polar o-Hf0.5Zr0.5O2 with 6.25% of the cations replaced by Al and 1.56% of the O sites left vacant as compensation, film orientation (111), biaxial strain +2%, alloy model: one Hf15Zr15Al2O63 SQS, domain state: single, tensor axes: 1 = long axis, 3 = P direction from the fluorite reference by r2SCAN+rVV10 (remark: not checked against measurements) → e33 piezoelectric coefficient -1.22 C m⁻², e31 piezoelectric coefficient -1.68 C m⁻², e32 piezoelectric coefficient -1.43 C m⁻², e15 piezoelectric coefficient 0.04 C m⁻², e24 piezoelectric coefficient 0.91 C m⁻²
AlN (wurtzite), Ca content 8.33% and Ta content 4.17% of cation sites, unstressed single-domain crystal, disorder represented by a single Al42Ca4Ta2N48 quasirandom cell by LDA (remark: not checked against measurements) → e33 piezoelectric coefficient 1.86 C m⁻², e31 piezoelectric coefficient -0.65 C m⁻², e15 piezoelectric coefficient -0.37 C m⁻², clamped-film piezoelectric coefficient e31,f -1.44 C m⁻²
wurtzite-type AlN with lanthanum on 16.7% of the cation sites, segregated to every second (0001) plane, fully relaxed Al40La8N48 supercell, single-domain by HSE06 (remark: not checked against measurements) → e33 piezoelectric coefficient 1.13 C m⁻², e31 piezoelectric coefficient -0.47 C m⁻², e15 piezoelectric coefficient -0.54 C m⁻², clamped-film piezoelectric coefficient e31,f -0.84 C m⁻²
polar o-Hf0.5Zr0.5O2 co-doped on the cation sublattice with La (3.12%) and Ta (3.12%), cell and ions relaxed to zero stress, single Hf15Zr15LaTaO64 SQS cell, single-domain state, 1 along the long axis, 3 along P measured from the fluorite phase by PBEsol (remark: not checked against measurements) → e33 piezoelectric coefficient -1.55 C m⁻², e31 piezoelectric coefficient -1.76 C m⁻², e32 piezoelectric coefficient -1.59 C m⁻², e15 piezoelectric coefficient -0.26 C m⁻², e24 piezoelectric coefficient 0.75 C m⁻²
wurtzite ZnO with 25% Ca on the cation sublattice, (0001) thin film under -3% biaxial strain, one quasirandom Zn36Ca12O48 supercell, monodomain state by r2SCAN+rVV10 (remark: not checked against measurements) → e33 piezoelectric coefficient 1.26 C m⁻², e31 piezoelectric coefficient -0.72 C m⁻², e15 piezoelectric coefficient -0.66 C m⁻², clamped-film piezoelectric coefficient e31,f -1.44 C m⁻²
cation–anion codoped Pca2₁ HfO2 (La on 6.25% of cation sites, F on 3.12% of anion sites), cell and ions relaxed to zero stress, single Hf30La2O62F2 SQS cell, single-domain state, 1 along the long axis, 3 along P measured from the fluorite phase by r2SCAN+rVV10 (remark: not checked against measurements) → e33 piezoelectric coefficient -1.44 C m⁻², e31 piezoelectric coefficient -1.69 C m⁻², e32 piezoelectric coefficient -1.30 C m⁻², e15 piezoelectric coefficient -0.26 C m⁻², e24 piezoelectric coefficient 0.68 C m⁻²
polar orthorhombic (Pca21) ZrO2 with La on 6.25% of the cation sites and compensating vacancies on 1.56% of the O sites, (111) film at -1% biaxial strain, one quasi-random Zr30La2O63 cell, single domain, axis 1 the long one and 3 along the polarization as counted from fluorite by r²SCAN (remark: not checked against measurements) → e33 piezoelectric coefficient -1.61 C m⁻², e31 piezoelectric coefficient -1.57 C m⁻², e32 piezoelectric coefficient -1.92 C m⁻², e15 piezoelectric coefficient -0.42 C m⁻², e24 piezoelectric coefficient 0.69 C m⁻²
Ce-doped polar orthorhombic Hf0.5Zr0.5O2 (Pca2₁) with Ce on 6.25% of cation sites, film orientation (001), biaxial strain -3%, alloy model: one Hf15Zr15Ce2O64 SQS, domain state: single, tensor axes: 1 = long axis, 3 = P direction from the fluorite reference by r2SCAN+rVV10 (remark: not checked against measurements; functionals disagree widely) → e33 piezoelectric coefficient -0.66 C m⁻²
wurtzite GaN with Ca on 8.33% of the cation sites and Ti on 8.33% of the cation sites, (0001) film at +2% biaxial strain, one quasi-random Ga40Ca4Ti4N48 cell, single domain by r2SCAN+rVV10 (remark: not checked against measurements) → e33 piezoelectric coefficient 1.46 C m⁻², e31 piezoelectric coefficient -0.18 C m⁻², e15 piezoelectric coefficient -0.18 C m⁻², clamped-film piezoelectric coefficient e31,f -0.70 C m⁻²
wurtzite ZnO with 41.7% Ca on the cation sublattice, unstressed single-domain crystal, disorder represented by a single Zn28Ca20O48 quasirandom cell by r²SCAN (remark: not checked against measurements) → e33 piezoelectric coefficient 2.28 C m⁻², e31 piezoelectric coefficient -0.63 C m⁻², e15 piezoelectric coefficient -0.33 C m⁻², clamped-film piezoelectric coefficient e31,f -2.95 C m⁻²
GaN (wurtzite), Li content 12.5% and P content 12.5% of cation sites, unstressed single-domain crystal, disorder represented by a single Ga36Li6P6N48 quasirandom cell by HSE06 (remark: not checked against measurements) → e33 piezoelectric coefficient 0.29 C m⁻², e31 piezoelectric coefficient -0.31 C m⁻², e15 piezoelectric coefficient -0.22 C m⁻², clamped-film piezoelectric coefficient e31,f -0.39 C m⁻²
polar orthorhombic (Pca21) Hf0.5Zr0.5O2 with Be on 9.38% of the cation sites and compensating vacancies on 4.69% of the O sites, stress-free, one quasi-random Zr15Hf14Be3O61 cell, single domain, axis 1 the long one and 3 along the polarization as counted from fluorite by PBEsol (remark: not checked against measurements) → e33 piezoelectric coefficient -0.66 C m⁻², e31 piezoelectric coefficient -0.91 C m⁻², e32 piezoelectric coefficient -0.88 C m⁻², e15 piezoelectric coefficient -0.05 C m⁻², e24 piezoelectric coefficient 0.46 C m⁻²